Fe2TiO5 (Cmcm), at 600 K | r2SCAN+U | lattice thermal conductivity within one 100 nm grain (a) 3.6 W/(m K) | lattice thermal conductivity within one 100 nm grain (b) 3.0 W/(m K) | lattice thermal conductivity within one 100 nm grain (c) 3.9 W/(m K)